DFT results

Compound  Symmetry  Case  Functional  Remark  Result
Fe3Al  P63/mmc, No. 194  (10-11)-oriented surface, slab thickness = 9.0 Å  HSE06  -  density of states within about 0.2 eV of the Fermi energy 0.326 states/eV per atom; spin polarization P close to the Fermi level 3.50 %; maximum spin magnetic moment on a single atom 3.097 μB
Ta2Mo5C3N4  P-6m2, No. 187  -  HSE06  -  density of states within about 0.4 eV of the Fermi energy 0.314 states/eV per atom
MnFeSi  P-62m, No. 189  (10-10)-oriented surface, slab thickness = 5.5 Å  PBEsol  -  average distance from each atom to its closest neighbor 2.326 Å; film thickness (nucleus to nucleus) 4.096 Å; minimum atomic pair distance r_min 2.259 Å
Rh7Ni2  P-31m, No. 162  (0001)-oriented surface, slab thickness = 12.8 Å  PBEsol+DMFT  -  maximum dynamically screened moment of a d shell in the paramagnetic state 0.335 μB; max. d-shell μ_inst 1.320 μB; mass enhancement factor 1.492
Sn3Si5C3Ge5  Pm, No. 6  Ge-site Bi (Bi_Ge) (site 1 of 5), sublattice concentration 1/10  r2SCAN  -  lattice constant a 6.618 Å; lattice parameter b 3.809 Å; c 12.67 Å; average distance from the dopant site to its 4 nearest neighbors 2.582 Å; relative change in volume per atom 2.527 %
CrPdAs  Pnma, No. 62  (0 1 0)-oriented surface, slab thickness = 5.7 Å  HSE06  doubtful: it includes the strain energy of another functional's geometry  γ_surf 1.17 J/m^2
RhCo2Ni3Al6  Amm2, No. 38  Co-site Ga (Ga_Co) (site 2 of 2), sublattice concentration 1/4  r²SCAN+rVV10  -  substitution energy E_sub 1.39 eV
Ba2Ga3Sn5  P-4m2, No. 115  -  rev-vdW-DF2  -  density of states within about 0.4 eV of the Fermi energy 0.448 states/eV per atom
ilmenite-type ZnSiO3  R-3, No. 148  Zn-site Ta (Ta_Zn), sublattice concentration 1/8  r2SCAN  doubtful  maximum spin magnetic moment on a single atom 1.261 μB
V6WGe  Amm2  neutral Ge-on-V antisite (site 3 of 4), 32-atom cell, from the pure elements  PET-MAD-S 1.6 (machine-learned potential)  -  formation enthalpy 0.27 eV
ordered Sr0.5Ca0.5Ag  Pmma, No. 51  neutral vacancy on the Ca sublattice (V_Ca), 32-atom cell, μi = μi(pure element)  BEEF-vdW  doubtful: it includes the strain energy of another functional's geometry  formation enthalpy 1.60 eV
CaAuAgIn  F-43m, No. 216  neutral vacancy on the Ca sublattice (V_Ca), 32-atom cell, μi = μi(pure element)  PBEsol  doubtful  formation enthalpy 0.86 eV
NdY3S6  P21/m, No. 11  (0 1 0)-oriented surface, slab thickness = 3.9 Å  PBEsol  -  conduction band minimum below the vacuum level 4.73 eV
ordered Ga0.4Al0.6  R-3m, No. 166  -  HSE06  -  computed band gap Eg 0.00 eV
Sr5Ga9  R-3m, No. 166  Sr-site Y (Y_Sr) (16-fold site), sublattice concentration 1/10  SOGGA  -  density of states within about 0.4 eV of the Fermi energy 0.403 states/eV per atom
Rh2NiAl3  P4/mmm  (110) surface, 6.3 Å film  HSE06  -  WF 4.78 eV
Fe2PtNi  I-4m2, No. 119  (1 0 0)-oriented surface, slab thickness = 5.5 Å  PBEsol  -  density of states within about 0.2 eV of the Fermi energy 1.075 states/eV per atom; spin polarization P close to the Fermi level -61.90 %; maximum spin magnetic moment on a single atom 3.025 μB
KAu3Sn3  Pmmn  (100) surface, 4.7 Å film  r2SCAN  -  γ_surf 0.41 J/m^2
orthorhombic Bi2SiO5  Cmc21, No. 36  -  MACE-MPA-0 (machine-learned potential)  -  heat of formation -2.02 eV atom⁻¹
SrAuAg2  R3m, No. 160  (11-20)-oriented surface, slab thickness = 7.0 Å  MS0  doubtful  WF 3.71 eV
SnGe4C  I-4m2, No. 119  (1 0 0)-oriented surface, film thickness: 5.7 Å, termination: H  r2SCAN  -  IP 3.99 eV
ordered Sr0.5Ca0.5CuCl4  I422, No. 97  -  LDA  -  density of states within about 0.4 eV of the Fermi energy 0.360 states/eV per atom; spin polarization P close to the Fermi level -1.76 %; maximum spin magnetic moment on a single atom 0.262 μB
MgInAlTe4  I-4, No. 82  In-site Ti (Ti_In), sublattice concentration 1/5  r2SCAN  -  cell spin magnetic moment 1.012 μB; maximum spin magnetic moment on a single atom 0.931 μB
CoSn2  I4/mcm, No. 140  (1 0 0)-oriented surface, slab thickness = 6.3 Å  HSE06  doubtful: it includes the strain energy of another functional's geometry  γ_surf 0.73 J/m^2